Task: estimate the MACE-MPA-0 (machine-learned potential) result for Co$_4$Cu$_3$ (P3m1, #156).
Answer: elastic constant C44 51.57 GPa

Task: estimate the PBEsol result for a zinc substitutional on gallium in a sheet of GaSe (gallium monoselenide) (1 in 18) (remark: doubtful).
Answer: work function 5.47 eV

Q: What does r2SCAN give for a Mg$_2$SSe(11-20) slab (R-3m, #166) (7.5 Å film)?
A: The electron affinity is 3.28 eV.

Task: estimate the MEAM (force field) result for a CuPt(110) slab (P4/mmm, #123) (9.8 Å film).
Answer: surface energy 2.01 J/m²